Formula  Symmetry  System  Theory  Work function φ [eV]
(110) tetragonal WZrO4 surface  I41/amd  3.5 Å thick layer  r2SCAN+rVV10  3.39